DFT results

Al2SiSe (I-42d), (110) surface, 6.0 Å film / DFT-LDA (remark: doubtful) / E_vac − E_F: 5.1 eV
Ti5Rh4Pt (P4/mmm), (101) surface, 11.4 Å film / r2SCAN meta-GGA / E_vac − E_F: 4.0 eV
Mg3IrAu2 (P4/mmm), (110) surface, 11.0 Å film / optB86b-vdW / E_vac − E_F: 4.4 eV
Au3Bi5Sb (P31m), (10-10) surface, 17.6 Å film / optPBE-vdW / E_vac − E_F: 4.3 eV
(100) Cu2FePt surface (I-4m2), 7.4 Å slab / HSE06 hybrid DFT / E_vac − E_F: 4.4 eV
(101) HfIr3Sc2 surface (P4/mmm), 11.9 Å slab / DFT-LDA / E_vac − E_F: 3.3 eV
BiRu2Sc, slab model of the (110) surface, about 9 Å thick, with osmium in place of the outermost ruthenium / WC (remark: doubtful) / E_vac − E_F: 3.8 eV
(11-20) BaRh2Sb surface (R-3m), 4.5 Å slab / DFT (PBEsol) / E_vac − E_F: 3.8 eV